Na$_5$As$_2$H (space group R3m, no. 160) by PBEsol → formation energy -0.3 eV/atom
BeGeN2 (space group I-42d) by HSE06 → formation energy -0.7 eV/atom
Li4(BH4)Cl3 (space group Cc) by r²SCAN → formation energy -1.2 eV/atom
Ru$_2$Nb (space group Immm, no. 71) by PBE → formation energy 0.0 eV/atom
NbTaTe$_4$ (space group P2/m, no. 10) by r2SCAN+rVV10 → formation energy -0.5 eV/atom
SnPtNb (space group P6$_3$mc, no. 186) by r²SCAN → formation energy -0.4 eV/atom
YTa2H6 (space group I4/mmm) by PBEsol → formation energy -0.4 eV/atom
CaLi$_5$ (space group P6/mmm, no. 191) by r²SCAN → formation energy 0.0 eV/atom
TiOCl (space group Pmmn, no. 59) by rev-vdW-DF2 → formation energy -2.5 eV/atom; vs experiment: formation enthalpy -180 kcal/mol (298 K)
Zn$_2$PI (space group I$\bar{4}$2d, no. 122) by r2SCAN+rVV10 → formation energy -0.4 eV/atom
FeAgSe$_2$ (space group P$\bar{4}$m2, no. 115) by r2SCAN+rVV10 → formation energy -0.3 eV/atom
Be2(BO3)(OH)·H2O (space group P1) by r2SCAN+rVV10 → formation energy -2.2 eV/atom